Calculated properties

formula	space group	method	polycrystalline shear modulus in the Voigt-Reuss-Hill approximation [GPa]	aggregate Young's modulus Y (VRH) [GPa]	C11 [GPa]	C12 [GPa]	C13 [GPa]	C33 [GPa]
Ba2PtAu intermetallic	R3m	PET-OMat-S (machine-learned potential)	7.16	18.40	53.61	32.62	0.69	9.60